DFT results

At the r²SCAN on HSE06 geometries level, Hf-site Mn in m-hafnium oxide (charge -1, spin 2, about C1 symmetry, nucleus: Mn with 6 O at 1.88 to 2.26 Å, part of the defect and with the most spin) (remark: transition-metal guests' couplings missed their lab check; the orbital term is left out, and may be large) shows an isotropic hyperfine constant a of ⁵⁵Mn of -111 MHz and a dipolar part T of the ⁵⁵Mn hyperfine interaction (A∥ = a<sub>iso</sub> + 2T) of 28.9 MHz.